Task: estimate the HSE06 on r2SCAN geometries result for an H atom (neighbours Zn at 1.52 Å (which has 3 O), Zn at 2.11 Å (4 O); nearest O at 2.14 and 2.54 Å) at an O vacancy with one H 2.8 Å away (charge 0; as H on metal; the missing O was bonded to 1 Ga and 3 Zn; the metals nearest to the vacant site are Zn at 1.9 Å, In at 2.2 Å, Zn at 2.6 Å, Zn at 2.7 Å and Zn at 3.1 Å) in amorphous InGaZnO4 generated with a cooling rate of 3 K/ps (remark: a learned potential made the glass; it may ionize in a larger cell; this form is never the stable one in HSE06).
Answer: integrated s spin density within the atom's PAW sphere 0.008 electrons